Calculated properties

| Crystal | Symmetry | System | Functional | Remark | Result |
|---|---|---|---|---|---|
| hexagonal Zr₄InSiC₂ | P6̄m2 | - | OFR2 | - | density of states within about 0.2 eV of the Fermi energy 0.375 states/eV per atom |
| Y2Sc5InN8 | C2/m | neutral Sc vacancy (site 3 of 3), 32-atom cell | r²SCAN | doubtful: the moment doesn't fit the electron count, so bands are partly filled on this k-mesh | computed maximum bandgap in the neighbourhood of the Fermi energy 0.441 eV; computed energy of the lowest unoccupied state relative to the highest occupied state 0.000 eV |
| Mg3Ga2Al | - | (010) film, about 7 Å thick ({001} on the underlying tetragonal axes) | r²SCAN | - | vacuum work function 3.53 eV |
| L21 TiCu₂Al | - | substitutional mercury impurity at the aluminum site (HgAl), 1/8 substitution | r²SCAN | - | density of states within about 0.4 eV of the Fermi energy 0.395 states/eV per atom |
| CuH3NCl | I213 | neutral Cl vacancy, 48-atom cell | sX-LDA | - | computed energy of the lowest unoccupied state relative to the highest occupied state 0.665 eV; total magnetization of the cell 1 Bohr magnetons; maximum atom-resolved spin moment 0.196 Bohr magnetons |
| monoclinic NaIn₂GaI₄ | P2/m | neutral antisite iodine on the sodium sublattice (INa), periodic cell with 32 atoms | HSE06 | doubtful: the moment doesn't fit the electron count, so bands are partly filled on this k-mesh | computed maximum bandgap in the neighbourhood of the Fermi energy 1.157 eV; computed energy of the lowest unoccupied state relative to the highest occupied state 0.000 eV; total magnetization of the cell 1 Bohr magnetons; maximum atom-resolved spin moment 0.125 Bohr magnetons |
| Sr2Sc2Bi2S | I4/mmm | (100) surface, 9.7 Å film | r²SCAN | - | vacuum work function 2.83 eV |
| Hg5O4Cl2 | Ibam | neutral Hg vacancy (site 1 of 3), 44-atom cell | LDA | - | total magnetization of the cell 0.000 Bohr magnetons; maximum atom-resolved spin moment 0.000 Bohr magnetons |
| triclinic MgPb₃S₃Se | P1 | neutral magnesium vacancy (VMg), 32-atom supercell, elemental reference states | optB86b-vdW | doubtful: it includes the strain energy of another functional's geometry | energy of formation 3.95 eV |
| CoNi2Te2 | Ibam | - | MACE-MPA-0 (machine-learned potential) | - | formation enthalpy -0.09 eV per atom |
| orthorhombic Nb₃AsP₂ | Fdd2 | (100) surface, slab thickness = 4.8 Å | PBEsol | - | nearest-neighbor distance averaged over all atoms 2.505 Å; z_max − z_min of the slab's atomic positions 4.292 Å; shortest interatomic distance 2.440 Å |
| rhombohedral Nb₂Mo₃ | R3̄m | - | r²SCAN+rVV10 | - | average volume per atom 16.4 Å³ per atom |
| cubic CaMgAl₄ | F4̄3m | neutral antisite magnesium on the aluminum sublattice (MgAl), 48-atom supercell, elemental reference states | HSE06 | doubtful: it includes the strain energy of another functional's geometry | energy of formation 0.21 eV |
| FeAlGe | P4/nmm | - | PET-OMat-S (machine-learned potential) | - | wavenumber of the lowest-lying optical phonon at the Brillouin zone centre (negative if imaginary) 149.9 cm^-1 |
| monoclinic Al₂Ga₂TeSeS₂ | Cm | - | HSE06+D3(BJ) | doubtful: it includes the strain energy of another functional's geometry | mixing energy relative to Ga₄TeSeS₂ and Al₄TeSeS₂ in the Cm structure -10.19 meV per atom |
| monoclinic Lu₂Zr₂O₇ | C2/m | (010) surface, slab thickness = 9.2 Å | HISS | - | electron affinity 1.99 eV |
| Ti2NbB4 | Immm | Ta substituting for Nb, 1 in 5 | optB88-vdW | doubtful: it includes the strain energy of another functional's geometry | substitution energy 0.05 eV |
| tetragonal YHfZn₂ | P4/mmm | substitutional lithium impurity at the zinc site (LiZn), 1/16 substitution | GAM | doubtful: it includes the strain energy of another functional's geometry | substitution energy 1.07 eV |
| Fe₂Co₄CGe₂ | - | (101)-cut slab, t_film ≈ 12 Å, surface ∥ parent {111}_cubic | HSE06 | - | density of states within about 0.2 eV of the Fermi energy 0.220 states/eV per atom; spin polarisation near the Fermi level 17.86 %; maximum atom-resolved spin moment 2.874 Bohr magnetons |
| ScPt5P | P4/mmm | neutral Pt vacancy (12-fold site), 28-atom cell, from the pure elements | PBEsol | - | energy of formation 1.81 eV |
| tetragonal digallium pentatelluride (Ga₂Te₅) | I4/m | substitutional copper impurity at the tellurium site (CuTe) (4-fold site), 1/20 substitution | LDA | doubtful | total magnetization of the cell 0.249 Bohr magnetons; maximum atom-resolved spin moment 0.050 Bohr magnetons |
| tetragonal Sc₄FeRh₃ | I4/mmm | neutral scandium vacancy (VSc), periodic cell with 32 atoms | TM | - | density of states within about 0.4 eV of the Fermi energy 0.621 states/eV per atom; spin polarisation near the Fermi level -14.15 %; total magnetization of the cell 2.515 Bohr magnetons; maximum atom-resolved spin moment 1.832 Bohr magnetons |
| ZrNiGe | Pnma | (100) surface, 9.8 Å film | PBEsol | - | γ_surf 2.38 J/m2 |
| monoclinic Pt₂Pd₅ | C2/m | neutral platinum vacancy (VPt), Pd-rich limit, 28-atom supercell | PBEsol | - | energy of formation 1.39 eV |
| hexagonal Zr₅Al₃N | P6₃/mcm | substitutional gallium impurity at the aluminum site (GaAl), 1/12 substitution | r²SCAN | - | cell length a 8.207 Å; unit-cell parameter c 5.661 Å; mean distance between the dopant and its 13 nearest neighbours 3.095 Å; relative variation of the volume per atom -0.169 % |
| Ga4AlSb5 | I-4 | neutral Sb vacancy (next to 4 Ga), 30-atom cell, from the pure elements | PBEsol | doubtful | energy of formation 2.92 eV |
| tetragonal Ti₄IrRh | P4/mmm | (101) surface, slab thickness = 8.7 Å | HSE06 | doubtful: it includes the strain energy of another functional's geometry | γ_surf 2.62 J/m2 |
| hexagonal MgYAu₂ | P6₃/mmc | substitutional lead impurity at the magnesium site (PbMg), 1/8 substitution | r²SCAN | - | density of states within about 0.4 eV of the Fermi energy 0.492 states/eV per atom |
| tetragonal YMnCrSi₂ | I4̄m2 | - | HSE06 | - | density of states within about 0.4 eV of the Fermi energy 0.247 states/eV per atom; spin polarisation near the Fermi level 28.07 %; maximum atom-resolved spin moment 3.904 Bohr magnetons |
| Au2AgAl | P4/mmm | (110) surface, 8.7 Å film | r²SCAN | - | nearest-neighbor distance averaged over all atoms 2.701 Å; z_max − z_min of the slab's atomic positions 6.648 Å; shortest interatomic distance 2.621 Å |
| rhombohedral MgCd₃STe₃ | R3m | neutral cadmium vacancy (VCd) (next to 1 S and 3 Te), periodic cell with 32 atoms | PBEsol | - | computed maximum bandgap in the neighbourhood of the Fermi energy 0.572 eV; computed energy of the lowest unoccupied state relative to the highest occupied state 0.000 eV |
| monoclinic TaNbI₆Br₂ | C2 | - | r²SCAN+rVV10 | - | average volume per atom 34.3 Å³ per atom |